Calculated properties

| crystal | symmetry | system | method | remark | result |
|---|---|---|---|---|---|
| Zr₂PtGe | P2₁/m | (010) surface, 7.8 Å thick film | DFT-LDA | doubtful: it includes the strain energy of another functional's geometry | surface energy 2.09 J/m² |
| Sc₄Pd₂AuGa | R3̄m | (101̄0) surface, 4.0 Å thick film | r2SCAN+SOC | doubtful: it includes the strain energy of another functional's geometry | surface energy 1.44 J/m² |
| Ta3Ru4Al | P4/mmm | Ge substituting for Al, 1 in 4 | DFT (PBEsol) | - | substitution energy 1.07 eV |
| Pb₂CdO₂Cl₂ | C2/m | - | r2SCAN+rVV10 | - | theoretical smallest direct gap 2.861 eV |
| Zr₃In₂Al | P4/mmm | (110) surface, 4.4 Å thick film | BEEF-vdW | - | work function 3.87 eV |
| SnGeSe4 | P2/m | sheet, 1 layer | SevenNet-l3i5 (machine-learned potential) | doubtful: it includes the strain energy of another functional's geometry | formation energy -0.23 eV per atom |
| MnCo₅Ga₆ | Immm | - | r2SCAN+rVV10 | - | density of states within about 0.4 eV of the Fermi level 0.456 states/eV per atom; spin polarisation near the Fermi level -0.23 %; largest spin moment on one atom 3.394 μB |
| Zr₃Ir₂RhAl₃ | P31m | neutral vacancy on the iridium sublattice, 27 atoms per supercell, pure elements as reference | HSE06 hybrid DFT | doubtful: it includes the strain energy of another functional's geometry | formation energy 2.93 eV |
| TiIr2RhAl4 | R-3m | - | PET-OMat-S (machine-learned potential) | not the ground state | formation energy -0.82 eV per atom |
| Ag2HgBr4 | I-4 | - | DFT (PBEsol) | - | bulk modulus 12 GPa |
| Ag₂HgSnS₂Te₂ | C2 | sulfur-site arsenic, 1/8 substitution | MACE-MPA-0 (machine-learned potential) | - | substitution energy 0.76 eV |
| Sr3ZrFe2O9 | P-3m1 | neutral O vacancy (next to 1 Fe and 1 Zr), 45-atom cell | BEEF-vdW | - | density of states within about 0.4 eV of the Fermi level 0.251 states/eV per atom; spin polarisation near the Fermi level -42.49 %; net spin moment of the cell 21.97 μB; largest spin moment on one atom 3.203 μB |
| HfTiN2 | C2/m | (100) surface, 4.6 Å film | DFT-LDA | - | density of states within about 0.2 eV of the Fermi level 0.706 states/eV per atom |
| CeNi4B | P6/mmm | neutral B vacancy, 36-atom cell | r2SCAN meta-GGA | - | density of states within about 0.4 eV of the Fermi level 1.193 states/eV per atom |
| La₄YSe₅ | I4/mmm | - | PET-OMAD-S (machine-learned potential) | - | elastic constant C11 93.73 GPa; elastic constant C12 87.55 GPa; elastic constant C13 17.51 GPa; elastic constant C33 164.3 GPa; elastic constant C44 -2.60 GPa |
| CaAuBiSe3 | P21/m | (001) surface, 9.5 Å film | HSE06 hybrid DFT | - | electron affinity 4.39 eV |